DFT results

- C10H10AuN2Te8 (space group P-1): rVV10 (remark: without LO-TO splitting) maximum zone-center phonon frequency (no LO-TO splitting) 3030 cm-1
- Fe6GaGe2 (space group P-62m): DFT (r2SCAN) (remark: doubtful: it relaxed to a cell whose proportions differ from the given one's by over 8%; without LO-TO splitting) maximum zone-center phonon frequency (no LO-TO splitting) 267 cm-1
- Rb3Cl2Br (space group P-3m1): PBEsol+D3 (remark: without LO-TO splitting) maximum zone-center phonon frequency (no LO-TO splitting) 148 cm-1
- C12H6Se6 (space group C2/c): rVV10 (remark: without LO-TO splitting) maximum zone-center phonon frequency (no LO-TO splitting) 3139 cm-1